1. non-crystalline Al2O3 layer over a non-crystalline InGaZnO4 underlayer, added S atom (bonded to 3 Al at 2.16 to 2.29 Å; 5.3 Å into the amorphous Al2O3 from the interface) at an O vacancy with added S (charge 0; 5.3 Å into the amorphous Al2O3 from the interface) in a stack: r2SCAN ΔSCF on HSE06 geometries (remark: atoms' shifts narrowly missed their lab check; one small model of the interface) core-level S 2p3/2 binding energy (on a scale that puts the mean O 1s line of the amorphous Al2O3 at 531 eV, calibrated to one measured line of each element) 161.33 eV
2. hydroxylated monoclinic ZrO2(-111), with 4.5 bridging OH per nm², S atom (bonded to 3 O and C) of intact adsorbed MeSO3H, coverage 0.75 per nm²: HSE06 ΔSCF on r2SCAN+rVV10 geometries (remark: its lab check passed, but had no case like this; at best metastable, as a reacted form is lower; a bond of the surface opens) S 2p3/2 BE (vs. E_vac of the adsorbate-free surface, one-point calibration to experiment) 173.78 eV